K₆PtAs₂ (space group R3̄m) / r2SCAN+rVV10 / average partial charge on potassium by Bader partitioning: 0.70 e / average partial charge on platinum by Bader partitioning: -1.09 e / average partial charge on arsenic by Bader partitioning: -1.55 e
ZrH2Cl3 (space group P63/mmc) / r2SCAN+rVV10 / average partial charge on zirconium by Bader partitioning: 1.99 e / average partial charge on hydrogen by Bader partitioning: 0.00 e / average partial charge on chlorine by Bader partitioning: -0.66 e
SrLaFe₂O₆ (space group P2₁/m) / r2SCAN+U / average partial charge on strontium by Bader partitioning: 1.63 e / average partial charge on lanthanum by Bader partitioning: 2.17 e / average partial charge on iron by Bader partitioning: 1.94 e / average partial charge on oxygen by Bader partitioning: -1.28 e
Hf₂AuP (space group R3̄m) / r²SCAN / average partial charge on hafnium by Bader partitioning: 1.74 e / average partial charge on gold by Bader partitioning: -1.57 e / average partial charge on phosphorus by Bader partitioning: -1.90 e
CsRb₂RuCl₆ (space group R3̄m) / r2SCAN+rVV10 / average partial charge on cesium by Bader partitioning: 0.88 e / average partial charge on rubidium by Bader partitioning: 0.87 e / average partial charge on ruthenium by Bader partitioning: 1.22 e / average partial charge on chlorine by Bader partitioning: -0.64 e
YCm₅N₆ (space group C2/m) / r²SCAN / average partial charge on yttrium by Bader partitioning: 1.96 e / average QTAIM charge on Cm: 1.74 e / average partial charge on nitrogen by Bader partitioning: -1.78 e
Pb₂(HF₂)(PF₆)F₂ (space group P1̄) / r2SCAN+rVV10 / average partial charge on lead by Bader partitioning: 1.66 e / average partial charge on phosphorus by Bader partitioning: 4.00 e / average partial charge on hydrogen by Bader partitioning: 0.74 e / average partial charge on fluorine by Bader partitioning: -0.80 e
Sr₂YBiO₆ (space group R3̄) / r²SCAN / average partial charge on strontium by Bader partitioning: 1.63 e / average partial charge on yttrium by Bader partitioning: 2.22 e / average partial charge on bismuth by Bader partitioning: 2.62 e / average partial charge on oxygen by Bader partitioning: -1.35 e
RbLiHg₂Cl₆ (space group R3̄) / r2SCAN+rVV10 / average partial charge on rubidium by Bader partitioning: 0.89 e / average partial charge on lithium by Bader partitioning: 0.91 e / average partial charge on mercury by Bader partitioning: 0.95 e / average partial charge on chlorine by Bader partitioning: -0.62 e
Ca2FeIr3Ge4 (space group P-4m2) / r²SCAN / average partial charge on calcium by Bader partitioning: 1.43 e / average partial charge on iron by Bader partitioning: 0.35 e / average partial charge on iridium by Bader partitioning: -1.26 e / average partial charge on germanium by Bader partitioning: 0.14 e
Zr₆CON (space group P4₂nm) / r²SCAN / average partial charge on zirconium by Bader partitioning: 0.99 e / average partial charge on carbon by Bader partitioning: -2.40 e / average partial charge on oxygen by Bader partitioning: -1.52 e / average partial charge on nitrogen by Bader partitioning: -2.01 e
Th3MoN6 (space group Cmc21) / r²SCAN / average partial charge on thorium by Bader partitioning: 2.50 e / average partial charge on molybdenum by Bader partitioning: 2.14 e / average partial charge on nitrogen by Bader partitioning: -1.61 e
TlPbTiBr₆ (space group P1) / r2SCAN+U+rVV10 / average partial charge on thallium by Bader partitioning: 0.72 e / average partial charge on lead by Bader partitioning: 1.21 e / average partial charge on titanium by Bader partitioning: 1.80 e / average partial charge on bromine by Bader partitioning: -0.62 e
Ti6IrIn (space group Pm-3) / r²SCAN / average partial charge on titanium by Bader partitioning: 0.78 e / average partial charge on iridium by Bader partitioning: -3.01 e / average partial charge on indium by Bader partitioning: -1.68 e
Y₆SiSe₅ (space group C2/m) / r²SCAN / average partial charge on yttrium by Bader partitioning: 1.71 e / average partial charge on silicon by Bader partitioning: -2.36 e / average partial charge on selenium by Bader partitioning: -1.58 e
Ba₆Rh₂IBr₃ (space group C2/m) / r2SCAN+rVV10 / average partial charge on barium by Bader partitioning: 1.18 e / average partial charge on rhodium by Bader partitioning: -1.82 e / average partial charge on iodine by Bader partitioning: -0.83 e / average partial charge on bromine by Bader partitioning: -0.88 e
RhAuIn2 (space group P4/mmm) / r²SCAN / average partial charge on rhodium by Bader partitioning: -0.71 e / average partial charge on gold by Bader partitioning: -0.72 e / average partial charge on indium by Bader partitioning: 0.71 e
Mg₃CrN₃ (space group Cmcm) / r²SCAN / average partial charge on magnesium by Bader partitioning: 1.69 e / average partial charge on chromium by Bader partitioning: 0.83 e / average partial charge on nitrogen by Bader partitioning: -1.97 e
Ce₂SiO₄Te (space group Pbcm) / r2SCAN+U / average partial charge on cerium by Bader partitioning: 2.09 e / average partial charge on silicon by Bader partitioning: 3.29 e / average partial charge on oxygen by Bader partitioning: -1.58 e / average partial charge on tellurium by Bader partitioning: -1.15 e
Sr₂Pd₃Zn₅ (space group Ibam) / r²SCAN / average partial charge on strontium by Bader partitioning: 1.41 e / average partial charge on palladium by Bader partitioning: -0.93 e / average partial charge on zinc by Bader partitioning: -0.01 e
Ca₄AuBi₂ (space group R3̄m) / r2SCAN+rVV10 / average partial charge on calcium by Bader partitioning: 1.35 e / average partial charge on gold by Bader partitioning: -1.43 e / average partial charge on bismuth by Bader partitioning: -1.98 e
CsCu₂I₂Br (space group P2₁/m) / r2SCAN+rVV10 / average partial charge on cesium by Bader partitioning: 0.83 e / average partial charge on copper by Bader partitioning: 0.41 e / average partial charge on iodine by Bader partitioning: -0.55 e / average partial charge on bromine by Bader partitioning: -0.54 e
CaMnSi (space group P4/nmm) / r²SCAN / average partial charge on calcium by Bader partitioning: 1.35 e / average partial charge on manganese by Bader partitioning: 0.38 e / average partial charge on silicon by Bader partitioning: -1.74 e
V3FeGa2 (space group Cmmm) / r²SCAN / average partial charge on vanadium by Bader partitioning: 0.60 e / average partial charge on iron by Bader partitioning: -0.47 e / average partial charge on gallium by Bader partitioning: -0.67 e
Ag₂Ga₂TeS₃ (space group C2) / r²SCAN / average partial charge on silver by Bader partitioning: 0.38 e / average partial charge on gallium by Bader partitioning: 1.17 e / average partial charge on tellurium by Bader partitioning: -0.46 e / average partial charge on sulfur by Bader partitioning: -0.89 e
Sc₃ZrPt₄ (space group I4/mmm) / r²SCAN / average partial charge on scandium by Bader partitioning: 1.68 e / average partial charge on zirconium by Bader partitioning: 1.80 e / average partial charge on platinum by Bader partitioning: -1.71 e
fergusonite ErNbO₄ / r²SCAN / average partial charge on erbium by Bader partitioning: 2.27 e / average partial charge on niobium by Bader partitioning: 2.81 e / average partial charge on oxygen by Bader partitioning: -1.27 e
FrHgF₃ (space group Pm3̄m) / r²SCAN / average partial charge on francium by Bader partitioning: 0.94 e / average partial charge on mercury by Bader partitioning: 1.31 e / average partial charge on fluorine by Bader partitioning: -0.75 e
Ca3Au4In7 (space group C2/m) / r²SCAN / average partial charge on calcium by Bader partitioning: 1.43 e / average partial charge on gold by Bader partitioning: -1.29 e / average partial charge on indium by Bader partitioning: 0.13 e
CaZnGe₂O₆ (space group C2/c) / r²SCAN / average partial charge on calcium by Bader partitioning: 1.62 e / average partial charge on zinc by Bader partitioning: 1.34 e / average partial charge on germanium by Bader partitioning: 2.50 e / average partial charge on oxygen by Bader partitioning: -1.33 e
pyrochroite Mn(OH)₂ / r2SCAN+U+rVV10 / average partial charge on manganese by Bader partitioning: 1.56 e / average partial charge on oxygen by Bader partitioning: -1.35 e / average partial charge on hydrogen by Bader partitioning: 0.57 e
KWF₅ (space group C2/c) / r2SCAN+U / average partial charge on potassium by Bader partitioning: 0.92 e / average partial charge on tungsten by Bader partitioning: 2.76 e / average partial charge on fluorine by Bader partitioning: -0.74 e